Computed values

Within ωB97M-V//ωB97X-D3(BJ), the precursor complex in the gas-phase ligand metathesis of PtCl2(CO)2 with In(CH3)3 giving Pt(CH3)Cl(CO)2 and In(CH3)2Cl (total electron spin 0) (remark: not checked against measurements) is found to have a 298 K enthalpy referenced to the isolated reactants of -37.5 kJ mol⁻¹.
Within harmonic transition-state theory on optB88-vdW//rev-vdW-DF2, the dissociation of adsorbed IrCl(CO)3 into adsorbed Ir(CO)3 and Cl on CO-precovered Ir(111) (5.8 CO per nm²) (in-plane cell area 1.03 nm²) (remark: the same calculation in rev-vdW-DF2 missed its lab check on clean surfaces' barriers; the layer rearranges into a higher form than its reference, and a lower one may exist; may be too fast, as any rise to the separated fragments isn't counted) is found to have a log10(k1/s⁻¹), forward step, T = 200 °C of 10.8, a log10(k1/s⁻¹), forward step, T = 300 °C of 11.2, a log10(k1/s⁻¹), forward step, T = 400 °C of 11.4 and a log10 of the unblocked reaction probability per gas-surface encounter at 300 °C (no blocking by the layer) of 0.0.
Within ωB97M-V/C-PCM//B3LYP-D4, Sc-N bond breaking by HF(aq) in ScN modeled as a Sc(OH)F(H2O)-NHSc(OH)2(H2O) cluster (pathway with the entering group first bound to the metal, at 1 M etchant with 3 more explicit waters) (remark: this method missed its lab check; the metal has fewer neighbors than in many solids, so may react far more easily than its film; the metal may hold too few waters; ωB97M-V's barriers on metals are below measured ones; forms with a further bridge, which can be much lower, were left out) is found to have a Gibbs energy of activation at 25 °C taken as the largest increase from the reactants or any preceding minimum of 37.7 kJ mol⁻¹ and a log10 of the reaction rate per bond in 1/s from the Eyring equation at 25 °C with 1 M etchant of 6.2.
gaseous Y(OAc)3 (name: tris(acetato)yttrium) was studied in binary-encounter-Bethe (BEB) theory on Hartree-Fock orbitals with an ωB97M-V threshold (remark: not checked against measurements), where its σ_ion (total, electron impact, 12 eV) equals 0.277 Å², its σ_ion (total, electron impact, 15 eV) equals 1.53 Å², its σ_ion (total, electron impact, 20 eV) equals 5.57 Å², its σ_ion (total, electron impact, 30 eV) equals 13.1 Å², its σ_ion (total, electron impact, 50 eV) equals 20.5 Å² and its σ_ion (total, electron impact, 70 eV) equals 23.1 Å².
an intermediate of the gas-phase ligand exchange Nb((CH3)3CN)(N(CH3)2)3 + SiH2I2 → Nb((CH3)3CN)(N(CH3)2)2I + SiH2IN(CH3)2 (singlet, with both the reactant and the product bonds) was studied in PBE0-D3(BJ)//ωB97X-D3(BJ) (remark: not checked against measurements), where its 298 K enthalpy referenced to the isolated reactants equals -51.2 kJ mol⁻¹.
Within r2SCAN+rVV10, a short-circuited TiN(111)/HfO2(001)/TiN(111) capacitor with a polar Pca2_1 film and Ti-terminated electrodes (10 cation planes thick, rock-salt TiN strained to fit the film, abrupt single-domain model, polarization counted from cubic fluorite, at the interface that the polarization points away from) (remark: not checked against measurements) is found to have an interfacial separation (outermost film cations to first electrode plane) of 2.77 Å, a corrugation of the electrode plane nearest the film of 0.16 Å, a Bader charge summed over the near half of the electrode, per interface area of 6.35 e/nm², a mean Bader charge on the outermost oxygen atoms of the film of -1.40 e and a signed distance from the film's outermost cation plane to its outermost oxygen atom (outward positive) of 1.67 Å.
Within rev-vdW-DF2//r2SCAN+rVV10, the etch step (*Si)3Si(OCH3) + H2O(g) → (*Si)2Si(OCH3)(OH) + *SiH (H2O breaking the Si-Si back bond) on Si(111), with one H on each top Si atom (1.15 nm² cell) (remark: r2SCAN+rVV10 missed its lab check on barriers) is found to have an energy barrier from the adsorbed reactants to the transition state of 1.85 eV, a transition-state energy relative to the separated reactants of 1.58 eV and an energy barrier for the reverse reaction of 1.58 eV.
Within rev-vdW-DF2, an ordered monolayer of the phosphonic acid C4H11O3P (R-PO(OH)2 → RPO3* + H2, R = butyl) on (111) face of bare rhodium (1-molecule cell, 4.02 molecules/nm²) is found to have a number of gauche defects in the tails of 0 per cell, an average number of bonds formed with the substrate of 3 per molecule and an avg. bond length, adsorbate O to substrate Rh of 2.03 Å.
Within r²SCAN, Ti substituting for Ru at the Σ7 (321)[-111] symmetric tilt grain boundary in CsCl-type RuAl (one solute atom per 1.00 nm²) (remark: not checked against measurements) is found to have an E_seg,min (from a substitutional site in bulk RuAl, negative if bound) of -0.61 eV.
Within HSE, La(Zr)–V(O) in ordered Hf0.5Zr0.5O2 [#7] (polar orthorhombic phase, Hf and Zr in alternate (001) planes, charge 0, spin 1/2, on the O site with 1 Hf and 2 Zr at a mean 2.11 Å, about C1 symmetry, nucleus: O with 2 Zr at 2.05 to 2.28 Å and 2 Hf at 2.13 to 2.25 Å, 5.48 Å from the atom with the most spin) is found to have a principal component of A(¹⁷O) with the smallest absolute value of -7.69 MHz, a ¹⁷O HFC principal value Aii (second largest in magnitude) of -7.73 MHz, a ¹⁷O principal hyperfine coupling constant (largest in magnitude) of -12.7 MHz and a core contribution to the ¹⁷O Fermi contact term of 1.08 MHz.
AlI3* dissociation to AlI2* + I* on the Al/Ni termination of NiAl(110), EtCp-precovered at 3.0 nm⁻² (in-plane cell area 1.64 nm²) was studied in harmonic transition-state theory on rev-vdW-DF2 (remark: this method missed its lab check on clean surfaces' barriers; the saddle has no imaginary mode on a rigid slab; any barrier to entering the layer is left out; may be too fast, as any rise to the separated fragments isn't counted), where its log10 of the unblocked reaction probability per gas-surface encounter at 300 °C (no blocking by the layer) equals -1.5.
Within ωB97M-V/SMD//B3LYP-D4 with no outer waters, [Ba(OH)(H2O)7]+ in aqueous media (triangular dodecahedron, spin multiplicity 1) is found to have a net atomic charge of barium from intrinsic atomic orbitals of 1.84 e, a mean IAO charge of the aqua ligands of 0.00 e, a q_IAO(OH ligand) of -0.82 e and a most positive IAO partial charge among the hydrogen atoms of 0.423 e.
An O atom (bonded to 3 In at 2.06 to 2.08 Å) in amorphous indium zinc oxide with an atomic In:Zn ratio of 5:1 (quenched sample no. 6, free of defects) was studied in LAK on r2SCAN geometries (remark: such values missed their lab check; a learned potential made the glass), where its ¹⁷O C_Q equals 2.04 MHz.
Within GGA-PBEsol, H(Se) in zinc blende ZnSe [#216] (defect charge +1, H relaxes away from the ideal site) is found to have an interatomic distance from H to each of its 2 nearest Zn among the neighbours of H and of its original site of 1.77 Å, a H–Zn stretching force constant for the 2 nearest Zn atoms among the neighbors of H and of its initial site of 2.0 eV/Å², a hydrogen–zinc separation for the 3rd to 4th closest Zn atoms in the combined coordination environment of H and its starting site of 3.56 Å and a longitudinal spring constant between hydrogen and its 3rd through 4th nearest zinc atoms among the neighbors of its relaxed and initial positions of -0.1 eV/Å².
A surface N atom (bonded to 2 H and Al, and to Ti of the adsorbate; 0.1 Å above the adsorbate-free surface's top heavy atom) beside the adsorbed product of the step N-H* + TiCl4 → N-TiCl3* + HCl on AlN(10-10) with one NH2 adsorbed at each top-layer Al site and one H at each top-layer N site (1.08 nm⁻² coverage) was studied in r2SCAN on r2SCAN+rVV10 geometries (remark: the product may have lower forms), where its initial-state Bader charge of N (no core hole) equals -1.58 e and its net Bader charge of the core-ionized nitrogen atom, core-hole charge included equals -1.39 e.
Within HSE06-D3(BJ)//r2SCAN+rVV10, the etch step *Al + *OH + HI(g) → *Al-I + H2O(g) (HI turning OH into H2O) on amorphous Al2O3 slab with an areal density of 7.2 OH per nm² (surface area of 1.11 nm² per cell) (remark: not checked against measurements; a higher saddle may lie on the way; a lower path may exist; one patch of a glass that a learned potential made; other bonds change too; the saddle covers only a later part of the step; the saddle covers only part of the step; the surface is metastable, as it has a lower form) is found to have a reverse activation barrier relative to the adsorbed products of 0.05 eV.
Within RPBE on r2SCAN+rVV10 geometries, a short-circuited TaN(111)/Hf0.5Zr0.5O2(001)/TaN(111) capacitor with a polar Pca2_1 film and Ta-terminated electrodes (8 cation planes thick, ordered alloy, rock-salt TaN strained to fit the film, abrupt single-domain model, polarization counted from cubic fluorite, with 1 O removed for each outermost cation at its top interface, polarized toward the top interface) (remark: the same calculation in HSE06 missed its lab check; an electrode reconstructed) is found to have a conduction-band offset from the electrode Fermi level (P away from the interface) of 0.81 eV, an electron barrier Φe at the interface with positive bound polarization charge of 0.44 eV, a hole Schottky barrier height with polarization pointing away from the interface of 3.33 eV and a hole barrier height for polarization directed toward the interface of 3.69 eV.
hydrogen replacing one host atom in the outermost plane of the titanium (0001) surface (vacancy formation included, H at the side of the vacancy) was studied in r2SCAN+rVV10 on rescaled rev-vdW-DF2 geometries (remark: the same calculation in rev-vdW-DF2 missed its lab check on pure metals; magnetic, but relaxed without spin; metastable, as the impurity lies lower away from the site), where its substitutional formation energy of H on the Ti site relative to ½ H2(g) and bulk Ti equals -0.11 eV and its E_seg (vs. equivalent site 4.5 Å deep, negative when this site is preferred) equals -1.59 eV.
Within rev-vdW-DF2, Al(C2H5)3 adsorbed on Al/Rh-terminated RhAl(110) precovered with 4.0 C2H5 per nm² (1.01 nm² cell) (remark: it may split as it lands) is found to have a shortest Al-Rh distance (adsorbate Al, surface Rh) of 2.59 Å, a minimum Al-Al bond length between adsorbate and surface of 3.02 Å, a shortest C-Rh distance (adsorbate C, surface Rh) of 2.23 Å, a longest Al-C bond length in the adsorbate of 2.44 Å, an Al–H bond length in the adsorbate of 1.97 Å and a d_max(C-C) within the adsorbate of 1.54 Å.
Within TASK, O-site N near the a-HfO2/a-InGaZn4O7 interface (site with 3 Hf and 1 Zn neighbors in amorphous HfO2, 2.8 Å away from interface 2) (remark: one site in one model; a metastable level in HSE06; not converged with the cell's size; the same calculation in HSE06 missed its lab check) is found to have a defect level (0/-1) above EV of a-InGaZn4O7 of 0.76 eV.
Within DD-RSH-CAM, Ce(Sc) in ordered Sc0.125Al0.875N [#8] (chemically ordered alloy) (remark: not checked against measurements) is found to have a ZPL energy for hole capture by the 0 charge state of 3.55 eV, a Franck-Condon shift dFC for capture of a hole by a center of charge 0 of 0.93 eV, an average vibrational quantum for hole capture by a center of charge 0 of 85 meV, a S (Huang–Rhys, lower bound) for h⁺ capture at q = 0 of 10.9, a classical barrier height Eb for nonradiative h⁺ capture at q = 0 of 1.85 eV and a peak emission energy Eem for hole capture at charge 0 (if radiative) of 2.62 eV.
the fluorinated anatase TiO2 (001) surface (4.7 terminal F/nm²) with 6.2 HF/nm² adsorbed (surface area of 1.28 nm² per cell) was studied in r2SCAN+rVV10 (remark: a rebuilt layer, which a real surface needn't reach), where its mean Bader charge on the unmodified surface, lifted O bonded to 2 added H equals -1.08 e and its average Bader atomic charge after the modification, for lifted surface O bonded to 2 of the added H equals -1.20 e.
Within PBEsol ΔSCF on HSE06 geometries, an added O atom (bonded to 3 In at 2.06 to 2.13 Å; 2.2 Å into the amorphous InGaZn4O7 from the interface) at interstitial O (charge -2; 2.2 Å into the amorphous InGaZn4O7 from the interface) in a stack of amorphous InGaZn4O7 capped with amorphous Al2O3 (remark: atoms' shifts narrowly missed their lab check; one small model of the interface; includes a wider rearrangement of the stack) is found to have an O 1s core-electron binding energy shift (ΔCEBE), zeroed at the interior average of the amorphous InGaZn4O7 film without the defect of -1.04 eV, an initial-state contribution to the O 1s core-level shift relative to the mean line position inside defect-free amorphous InGaZn4O7 of -1.09 eV and an O 1s binding energy shift arising from final-state effects, relative to the average line inside the amorphous InGaZn4O7 in the absence of the defect of 0.05 eV.
the elementary step SiH3N(CH3)2* → SiH2N(CH3)2* + H* on the Cl-precovered (7.6 per nm²) Si-terminated RhSi(011) surface of MnP type, axes b < a < c (in-plane cell area 1.58 nm²) was studied in RPBE//rev-vdW-DF2 (remark: the layer rearranges into a higher form than its reference, and a lower one may exist; the reactant is unbound in this method, so this means little), where its activation barrier relative to the adsorbed reactant equals 0.05 eV.